According to r2SCAN meta-GGA, BeGeAs2 in I-42d (at 300 K) has a lattice thermal conductivity of 46 W/(m K), a κL (isotopically pure) of 49 W/(m K), a phonon thermal conductivity κph in grains of size 100 nm of 14 W/(m K), a lattice thermal diffusivity (D_lat) of 26 mm²/s, a CV per unit volume of 1.79 MJ/(m³ K) and an anharmonic phonon linewidth as a percentage of phonon frequency (weighted by heat capacity) of 0.24. According to r2SCAN meta-GGA, Ba6Sc2W3O18 in R-3m (at 300 K) has a lattice thermal conductivity of 3.4 W/(m K), a κL (isotopically pure) of 3.4 W/(m K), a phonon thermal conductivity κph in grains of size 100 nm of 2.6 W/(m K), a lattice thermal diffusivity (D_lat) of 1.4 mm²/s, a CV per unit volume of 2.37 MJ/(m³ K) and an anharmonic phonon linewidth as a percentage of phonon frequency (weighted by heat capacity) of 2.1. At the r2SCAN+U level, MnOF in C2/m (at 600 K) shows a lattice thermal conductivity of 7.3 W/(m K), a κL (isotopically pure) of 7.3 W/(m K), a phonon thermal conductivity κph in grains of size 100 nm of 6.0 W/(m K), a lattice thermal diffusivity (D_lat) of 2.1 mm²/s, a CV per unit volume of 3.47 MJ/(m³ K) and an anharmonic phonon linewidth as a percentage of phonon frequency (weighted by heat capacity) of 4.1. At the r2SCAN meta-GGA level, EuMnSbF in P4/nmm (at 300 K) shows a lattice thermal conductivity of 3.8 W/(m K), a κL (isotopically pure) of 3.8 W/(m K), a phonon thermal conductivity κph in grains of size 100 nm of 2.8 W/(m K), a lattice thermal diffusivity (D_lat) of 2.0 mm²/s, a CV per unit volume of 1.84 MJ/(m³ K) and an anharmonic phonon linewidth as a percentage of phonon frequency (weighted by heat capacity) of 1.5. According to r2SCAN+U, perovskite GdMnO3 (600 K) has an a-axis lattice thermal conductivity of 2.6 W/(m K), a κph ∥ b of 3.6 W/(m K) and a lattice thermal conductivity along [001] of 3.0 W/(m K). According to r2SCAN+rVV10, CaYAgTe2Se in Cmcm (300 K) has a lattice thermal conductivity of 1.1 W/(m K), a κL (isotopically pure) of 1.1 W/(m K), a phonon thermal conductivity κph in grains of size 100 nm of 0.86 W/(m K), a lattice thermal diffusivity (D_lat) of 0.74 mm²/s, a CV per unit volume of 1.48 MJ/(m³ K) and an anharmonic phonon linewidth as a percentage of phonon frequency (weighted by heat capacity) of 3.5. According to r2SCAN+U, NiGa2O4 in Imma (at 600 K) has an a-axis lattice thermal conductivity of 15 W/(m K), a κph ∥ b of 15 W/(m K) and a lattice thermal conductivity along [001] of 16 W/(m K). According to r2SCAN meta-GGA, ScAlCO in P63mc (600 K) has an a-axis lattice thermal conductivity of 12 W/(m K), a κph ∥ b of 12 W/(m K) and a lattice thermal conductivity along [001] of 10 W/(m K).